First-principles data

compound, space group, case, method, net spin on all the Al atoms [electrons], net spin on all the O atoms [electrons], net spin on all the P atoms [electrons]
alpha-Al2O3, R-3c, "point defect P_Al, -1 charge state, S = 1/2, symmetry close to C3", r²SCAN on HSE06 geometries, 0.02, 0.32, 0.67